{"compound": "CdZnGe2As4", "space_group": "I-4", "method": "GGA-PBEsol", "formation energy from the elements [eV per atom]": -0.08}
{"compound": "ZnBe4SSe4", "space_group": "I-4m2", "method": "GGA-PBEsol", "remark": "without LO-TO splitting", "highest optical phonon frequency at Γ [1/cm]": 595}
{"compound": "ZrHfZn", "space_group": "I4mm", "method": "r²SCAN", "remark": "without LO-TO splitting", "highest optical phonon frequency at Γ [1/cm]": 191}
{"compound": "MgHfZn2", "space_group": "Fm-3m", "method": "HSE12", "minimum optical phonon frequency ω_min at the Γ point (imaginary modes negative) [1/cm]": 145.6}
{"compound": "Ba4N2HI", "space_group": "R-3m", "method": "HSE", "calculated band gap Eg [eV]": 2.00}
{"compound": "Hf2TiO6", "space_group": "C2/m", "method": "BLYP", "mean high-frequency relative permittivity": 4.536, "zero-frequency electronic refractive index (directional average)": 2.130}
{"compound": "NbSiAs", "space_group": "P4/nmm", "system": "-1% equibiaxial strain in (110)", "method": "SG4", "DOS within ~0.2 eV of EF [states/eV per atom]": 0.192, "E_strained − E_unstrained [meV/atom]": 4.595, "direction-averaged in-plane stress σip (positive for tension) [GPa]": -4.500}
{"compound": "ScMoV4", "space_group": "F-43m", "method": "PET-OMat-S (machine-learned potential)", "minimum optical phonon frequency ω_min at the Γ point (imaginary modes negative) [1/cm]": 134.3}
{"compound": "ordered In0.375Ga0.375Al0.25As", "space_group": "R3m", "method": "GGA-PBEsol", "polycrystalline shear modulus in the Voigt-Reuss-Hill approximation [GPa]": 33.74, "Young's modulus (Voigt–Reuss–Hill average) [GPa]": 85.93, "C11 [GPa]": 113.1, "C12 [GPa]": 40.51, "C13 [GPa]": 34.01, "C33 [GPa]": 125.9}
{"compound": "Na2TiTeO6", "space_group": "Fm-3m", "method": "GGA-PBEsol", "polycrystalline shear modulus in the Voigt-Reuss-Hill approximation [GPa]": 109.8, "Young's modulus (Voigt–Reuss–Hill average) [GPa]": 272.1, "C11 [GPa]": 368.3, "C12 [GPa]": 75.97, "C44 [GPa]": 90.61}
{"compound": "LiYPtPb", "space_group": "F-43m", "method": "B3LYP", "calculated band gap Eg [eV]": 1.05}
{"compound": "La4Ag3Zn", "space_group": "P4/mmm", "system": "at 4 gigapascals", "method": "r²SCAN", "atomic volume [Å^3/atom]": 25.7}